Calculated properties

orthorhombic Y2Se3 (No. 70) was studied in HSE06, where its lowest optical phonon frequency at Γ (imaginary shown as negative) equals 43.48 cm⁻¹.
CdPbSSe (P-6m2) was studied in r²SCAN+rVV10, where its V/N equals 25 A^3/atom.
Within B3LYP, AuO2F6 (P-1) (at 1 GPa) is found to have a calculated band-gap energy of 2.4 eV.
Within LDA, orthorhombic Al2Ta (No. 63) is found to have a DOS within ~0.2 eV of EF of 0.342 states/eV per atom.